Computed values

Within r2SCAN, K2CeW3O12 (R-3m) is found to have an electric field gradient Vzz at W of -20.8 ×10²¹ V/m² and an EFG asymmetry (W) of 0.70. Mn3NRu (#47) was studied in r2SCAN, where its electric field gradient Vzz at Ru equals 3.89 ×10²¹ V/m², its EFG asymmetry (Ru) equals 0.77, its size of the Ru NMR quadrupolar coupling CQ equals 43.2 MHz, its maximum ruthenium nuclear quadrupole resonance (NQR) frequency equals 11.9 MHz, its electric field gradient Vzz at N equals 0.28 ×10²¹ V/m² and its EFG asymmetry (N) equals 0.30. Within r2SCAN+rVV10, AuBa2Bi2Pd (#187) is found to have an electric field gradient Vzz at Ba of -1.82 ×10²¹ V/m², an EFG asymmetry (Ba) of 0.00, a size of the Ba NMR quadrupolar coupling CQ of 10.4 MHz, a maximum barium nuclear quadrupole resonance (NQR) frequency of 5.19 MHz, an electric field gradient Vzz at Pd of 3.43 ×10²¹ V/m² and an EFG asymmetry (Pd) of 0.00. EuLaRu4Si4 (#123) was studied in r2SCAN, where its electric field gradient Vzz at La equals -20.2 ×10²¹ V/m², its EFG asymmetry (La) equals 0.00, its size of the La NMR quadrupolar coupling CQ equals 101 MHz, its maximum lanthanum nuclear quadrupole resonance (NQR) frequency equals 21.5 MHz, its electric field gradient Vzz at Eu equals -18.9 ×10²¹ V/m² and its EFG asymmetry (Eu) equals 0.00. Au3F12Y (#167) was studied in r2SCAN, where its electric field gradient Vzz at Y equals -1.55 ×10²¹ V/m² and its EFG asymmetry (Y) equals 0.00. Within r2SCAN, NiRhIn2 (P4/mmm) is found to have an electric field gradient Vzz at Ni of 0.45 ×10²¹ V/m², an EFG asymmetry (Ni) of 0.00, a size of the Ni NMR quadrupolar coupling CQ of 1.75 MHz, a maximum nickel nuclear quadrupole resonance (NQR) frequency of 0.873 MHz, an electric field gradient Vzz at Rh of 0.29 ×10²¹ V/m² and an EFG asymmetry (Rh) of 0.00. I8RbTaTl2 (#10) was studied in r2SCAN+rVV10, where its electric field gradient Vzz at Rb equals -2.64 ×10²¹ V/m², its EFG asymmetry (Rb) equals 0.60, its size of the Rb NMR quadrupolar coupling CQ equals 8.51 MHz, its maximum rubidium nuclear quadrupole resonance (NQR) frequency equals 4.50 MHz, its electric field gradient Vzz at Tl equals 10.4 ×10²¹ V/m² and its EFG asymmetry (Tl) equals 0.74. Br6CsHg2Na (#148) was studied in r2SCAN+rVV10, where its electric field gradient Vzz at Cs equals -6.49 ×10²¹ V/m², its EFG asymmetry (Cs) equals 0.00, its size of the Cs NMR quadrupolar coupling CQ equals 0.539 MHz, its maximum cesium nuclear quadrupole resonance (NQR) frequency equals 0.115 MHz, its electric field gradient Vzz at Na equals 0.047 ×10²¹ V/m² and its EFG asymmetry (Na) equals 0.00. CaCl4NaTl (#74) was studied in r2SCAN+rVV10, where its electric field gradient Vzz at Na equals -0.71 ×10²¹ V/m², its EFG asymmetry (Na) equals 0.90, its size of the Na NMR quadrupolar coupling CQ equals 1.79 MHz, its maximum sodium nuclear quadrupole resonance (NQR) frequency equals 1.01 MHz, its electric field gradient Vzz at Tl equals 3.68 ×10²¹ V/m² and its EFG asymmetry (Tl) equals 0.40. Within r2SCAN, LiNb8O14 (#55) is found to have an electric field gradient Vzz at Li of -0.06 ×10²¹ V/m², an EFG asymmetry (Li) of 0.20, a size of the Li NMR quadrupolar coupling CQ of 0.061 MHz and a maximum lithium nuclear quadrupole resonance (NQR) frequency of 0.031 MHz. Within r2SCAN, Ca2LiRh2 (#71) is found to have an electric field gradient Vzz at Li of -0.29 ×10²¹ V/m², an EFG asymmetry (Li) of 0.45, a size of the Li NMR quadrupolar coupling CQ of 0.276 MHz, a maximum lithium nuclear quadrupole resonance (NQR) frequency of 0.143 MHz, an electric field gradient Vzz at Ca of 2.82 ×10²¹ V/m² and an EFG asymmetry (Ca) of 0.84. Within r2SCAN, Ba4N4Ti (#2) is found to have an electric field gradient Vzz at Ti of -2.88 ×10²¹ V/m², an EFG asymmetry (Ti) of 0.97, a size of the Ti NMR quadrupolar coupling CQ of 17.2 MHz and a maximum titanium nuclear quadrupole resonance (NQR) frequency of 3.32 MHz.